At the PBEsol, with HSE06's band energies level, CuAlS2 (P-4m2) (carriers: electrons) shows a relative contribution of acoustic phonons to the resistivity for conduction electrons, to the nearest 5 per cent of 5 % and an electron density-of-states effective mass (HSE06) of 0.26 m_0.

According to PBEsol, with HSE06's band energies, WSe2 (P-6m2) (carriers: electrons) has a relative contribution of acoustic phonons to the resistivity for conduction electrons, to the nearest 5 per cent of 35 % and an electron density-of-states effective mass (HSE06) of 0.90 m_0.

According to PBEsol, with HSE06's band energies, beta-NaFeO2-type magnesium tin nitride has a relative contribution of acoustic phonons to the resistivity for conduction electrons, to the nearest 5 per cent of 35 %, an electron momentum relaxation time of 110 fs, an electron mobility μ_e along the most favorable axis, from full electron–phonon matrix elements of 990 cm2/V·s, an n-type Seebeck coefficient magnitude predicted by that model for 10¹⁸ carriers/cm³ of 260 μV K⁻¹, an electron density-of-states effective mass (HSE06) of 0.20 m_0 and a product of the electron mobility and the 3/2 power of the relative DOS effective mass of 81 cm2/V·s.

At the PBEsol, with HSE06's band energies level, Ag3GeF7 (Cm, No. 8) shows a relative contribution of acoustic phonons to the resistivity for conduction electrons, to the nearest 5 per cent of 10 %, an electron momentum relaxation time of 5 fs, an electron mobility μ_e along the most favorable axis, from full electron–phonon matrix elements of 17 cm2/V·s, an n-type Seebeck coefficient magnitude predicted by that model for 10¹⁸ carriers/cm³ of 410 μV K⁻¹, an electron density-of-states effective mass (HSE06) of 0.58 m_0 and an acoustic scattering fraction of the p-type resistivity ρ_ac/ρ (nearest 5%) of 10 %.